Crystal; Case; Functional; Remark; Result
amorphous phase of InGaZnO4 (3 K/ps quench); "O atom (bonded to 1 In and 3 Zn; 2.63 Å from the defect) at an O vacancy holding two H (charge 0; as two H on metals; the missing O was bonded to 3 Ga; nearest metals Ga at 1.6 Å, Ga at 2.1 Å, Ga at 2.8 Å, Ga at 2.9 Å and Zn at 3.3 Å)"; DFT (r2SCAN); "not checked against measurements; a learned potential made the glass; includes a lasting rearrangement of the glass; with the core hole its sign may differ"; "initial-state O 1s binding-energy shift (relative to its element's mean in the defect-free film) -0.13 eV; initial-state O 1s binding-energy shift (relative to the same atom without the defect) -0.40 eV"
amorphous InGaO_x (In/Ga = 1/5); "O atom (bonded to 1 In and 2 Ga; to 1 In and 3 Ga without the defect; 2.78 Å from the defect) at an O vacancy (charge 0; the missing O was bonded to 2 In and 2 Ga; nearest metals In at 2.0 Å, In at 2.0 Å, Ga at 2.1 Å, Ga at 2.5 Å and Ga at 3.1 Å)"; DFT (r2SCAN); "not checked against measurements; a learned potential made the glass; with the core hole its sign may differ"; "initial-state O 1s binding-energy shift (relative to its element's mean in the defect-free film) -0.04 eV; initial-state O 1s binding-energy shift (relative to the same atom without the defect) -0.20 eV"
amorphous oxide with a metal composition of In:Ga:Zn = 2:3:1; "O atom (bonded to 3 In and 1 Ga; 2.96 Å from the defect) at interstitial H (charge -1; as a hydroxyl; nearest metals Ga at 2.5 Å, In at 2.5 Å, Ga at 2.6 Å, Ga at 3.0 Å and Ga at 3.0 Å)"; DFT (r2SCAN); "not checked against measurements; a learned potential made the glass; it may ionize in a larger cell; metals trap two of the electrons, and in HSE06 such forms are almost never as stable as charge +1; without the cell's charged background, about 0.2 eV higher per unit of positive charge; with the core hole its sign may differ"; "initial-state O 1s binding-energy shift (relative to its element's mean in the defect-free film) 0.29 eV; initial-state O 1s binding-energy shift (relative to the same atom without the defect) -0.02 eV"
amorphous oxide with a metal composition of In:Ga:Zn = 3:1:2; "O atom (neighbours Ga at 1.87 Å (which has 3 O), In at 2.06 Å (5 O), In at 2.15 Å (6 O); 3.54 Å from the defect) at an O vacancy holding one H (charge -1; as H on metal; the missing O was bonded to 2 In, 1 Ga and 1 Zn; nearest metals Ga at 1.9 Å, Zn at 1.9 Å, In at 2.1 Å, In at 2.3 Å and In at 3.7 Å)"; DFT (r2SCAN); "not checked against measurements; a learned potential made the glass; metals trap two of the electrons, and in HSE06 such forms are almost never as stable as charge +1; without the cell's charged background, about 0.2 eV higher per unit of positive charge; with the core hole its sign may differ"; "initial-state O 1s binding-energy shift (relative to its element's mean in the defect-free film) -0.15 eV; initial-state O 1s binding-energy shift (relative to the same atom without the defect) -0.66 eV"
amorphous oxide with a metal composition of In:Ga:Zn = 1:1:4; "O atom (of a hydroxyl; neighbours Ga at 1.94 Å (which has 5 O), Zn at 2.03 Å (4 O); H at 0.968 Å; 0.97 Å from the defect) at interstitial H (charge +1; as a hydroxyl; nearest metals Ga at 2.5 Å, Zn at 2.5 Å, Zn at 2.6 Å, Zn at 2.7 Å and In at 2.8 Å)"; DFT (r2SCAN); "not checked against measurements; a learned potential made the glass; without the cell's charged background, about 0.2 eV higher per unit of positive charge; with the core hole its sign may differ"; "initial-state O 1s binding-energy shift (relative to its element's mean in the defect-free film) 0.93 eV; initial-state O 1s binding-energy shift (relative to the same atom without the defect) 1.22 eV"
amorphous In-Ga-Zn oxide (In:Ga:Zn = 2:2:1); O atom (neighbours In at 2.07 Å (which has 5 O), In at 2.09 Å (6 O), In at 2.12 Å (6 O)), defect-free, quenched sample 2; DFT (r2SCAN); "not checked against measurements; a learned potential made the glass"; initial-state O 1s binding-energy shift (relative to its element's mean in the defect-free film) -0.63 eV
amorphous Ga-Zn oxide (Ga:Zn = 1:2); "O atom (bonded to 1 Ga and 2 Zn; 3.81 Å from the defect) at an O vacancy (charge +2; the missing O was bonded to 4 Zn; nearest metals Zn at 2.1 Å, Zn at 2.4 Å, Zn at 2.5 Å, Zn at 2.9 Å and Ga at 3.0 Å)"; DFT (r2SCAN); "not checked against measurements; a learned potential made the glass; includes a lasting rearrangement of the glass; without the cell's charged background, about 0.2 eV higher per unit of positive charge; with the core hole its sign may differ"; "initial-state O 1s binding-energy shift (relative to its element's mean in the defect-free film) -0.45 eV; initial-state O 1s binding-energy shift (relative to the same atom without the defect) -0.07 eV"
amorphous oxide with a metal composition of In:Ga:Zn = 4:2:3; O atom (neighbours Ga at 1.83 Å (which has 4 O), In at 2.19 Å (6 O), In at 2.24 Å (6 O), Zn at 2.33 Å (5 O)), no defects, quench #3; DFT (r2SCAN); "not checked against measurements; a learned potential made the glass"; initial-state O 1s binding-energy shift (relative to its element's mean in the defect-free film) 0.19 eV
amorphous oxide with a metal composition of In:Ga:Zn = 5:1:6; O atom (neighbours Zn at 1.92 Å (which has 4 O), Zn at 1.99 Å (4 O), Zn at 2.13 Å (5 O), In at 2.18 Å (6 O)), no defects, quench #2; DFT (r2SCAN); "not checked against measurements; a learned potential made the glass"; initial-state O 1s binding-energy shift (relative to its element's mean in the defect-free film) 0.11 eV
amorphous oxide with a metal composition of In:Ga:Zn = 2:1:1; "O atom (bonded to 2 In, 1 Ga and 1 Zn; 2.53 Å from the defect) at an O vacancy (charge 0; the missing O was bonded to 3 In and 1 Ga; nearest metals In at 1.5 Å, In at 1.9 Å, Ga at 2.4 Å, In at 2.8 Å and Zn at 3.2 Å)"; DFT (r2SCAN); "not checked against measurements; a learned potential made the glass; includes a lasting rearrangement of the glass; with the core hole its sign may differ"; "initial-state O 1s binding-energy shift (relative to its element's mean in the defect-free film) 0.61 eV; initial-state O 1s binding-energy shift (relative to the same atom without the defect) 0.24 eV"
amorphous InGaO_x (In/Ga = 2/1); "O atom (bonded to 2 In and 1 Ga; 2.46 Å from the defect) at an O vacancy holding two H (charge 0; as two H on metals; the missing O was bonded to 3 In and 1 Ga; nearest metals Ga at 1.9 Å, In at 2.2 Å, In at 2.3 Å, In at 2.5 Å and In at 3.4 Å)"; DFT (r2SCAN); "not checked against measurements; a learned potential made the glass; with the core hole its sign may differ"; "initial-state O 1s binding-energy shift (relative to its element's mean in the defect-free film) -0.22 eV; initial-state O 1s binding-energy shift (relative to the same atom without the defect) 0.03 eV"
amorphous In-Ga-Zn oxide (In:Ga:Zn = 5:1:3); "O atom (bonded to 3 In and 1 Zn; 2.80 Å from the defect) at interstitial H (charge -1; as a hydroxyl; nearest metals In at 2.5 Å, In at 2.6 Å, In at 2.6 Å, In at 2.7 Å and Zn at 3.4 Å)"; DFT (r2SCAN); "not checked against measurements; a learned potential made the glass; it may ionize in a larger cell; metals trap two of the electrons, and in HSE06 such forms are almost never as stable as charge +1; includes a lasting rearrangement of the glass; without the cell's charged background, about 0.2 eV higher per unit of positive charge; with the core hole its sign may differ"; "initial-state O 1s binding-energy shift (relative to its element's mean in the defect-free film) -0.07 eV; initial-state O 1s binding-energy shift (relative to the same atom without the defect) -0.05 eV"
amorphous GaZnO_x (Ga/Zn = 1/1); "O atom (bonded to 1 Ga and 3 Zn; 3.09 Å from the defect) at an O vacancy (charge 0; the missing O was bonded to 1 Ga and 3 Zn; nearest metals Zn at 1.5 Å, Ga at 1.7 Å, Zn at 1.8 Å, Zn at 2.5 Å and Ga at 3.3 Å)"; DFT (r2SCAN); "not checked against measurements; a learned potential made the glass; with the core hole its sign may differ"; "initial-state O 1s binding-energy shift (relative to its element's mean in the defect-free film) 0.09 eV; initial-state O 1s binding-energy shift (relative to the same atom without the defect) 0.01 eV"
amorphous oxide with a metal composition of In:Ga:Zn = 1:3:2; "O atom (bonded to 3 Ga; 2.95 Å from the defect) at an O vacancy (charge 0; the missing O was bonded to 1 Ga and 3 Zn; nearest metals Zn at 1.4 Å, Ga at 1.6 Å, Zn at 2.0 Å, Zn at 2.0 Å and Ga at 3.1 Å)"; DFT (r2SCAN); "not checked against measurements; a learned potential made the glass; with the core hole its sign may differ"; "initial-state O 1s binding-energy shift (relative to its element's mean in the defect-free film) 0.47 eV; initial-state O 1s binding-energy shift (relative to the same atom without the defect) -0.07 eV"
a-In2O3; "O atom (bonded to 4 In; 3.43 Å from the defect) at an O vacancy holding one H (charge +1; as H on metal; the missing O was bonded to 3 In; nearest metals In at 1.6 Å, In at 2.2 Å, In at 2.4 Å, In at 3.1 Å and In at 3.8 Å)"; DFT (r2SCAN); "not checked against measurements; a learned potential made the glass; includes a lasting rearrangement of the glass; without the cell's charged background, about 0.2 eV higher per unit of positive charge; with the core hole its sign may differ"; "initial-state O 1s binding-energy shift (relative to its element's mean in the defect-free film) 0.19 eV; initial-state O 1s binding-energy shift (relative to the same atom without the defect) 0.07 eV"
amorphous oxide with a metal composition of In:Ga:Zn = 4:1:1; "O atom (bonded to 2 In and 1 Ga; 2.62 Å from the defect) at interstitial H (charge -1; as H on metal; nearest metals In at 1.8 Å, In at 2.0 Å, In at 2.4 Å, In at 3.2 Å and In at 3.6 Å)"; DFT (r2SCAN); "not checked against measurements; a learned potential made the glass; the structure isn't a minimum in HSE06; usually not the lowest form at this charge; includes a lasting rearrangement of the glass; without the cell's charged background, about 0.2 eV higher per unit of positive charge; with the core hole its sign may differ"; "initial-state O 1s binding-energy shift (relative to its element's mean in the defect-free film) 0.17 eV; initial-state O 1s binding-energy shift (relative to the same atom without the defect) -0.24 eV"